First-principles data

When the (010) surface of Pd4Te (space group Fdd2) (9.9 Å film) is calculated with r²SCAN, the electronic density of states near the Fermi level (within about 0.2 eV) is 0.787 states/eV per atom.
When a nanosheet of V2CS2 (space group P-3m1) (3 layers) is calculated with rVV10, the electronic density of states near the Fermi level (within about 0.2 eV) is 0.363 states/eV per atom.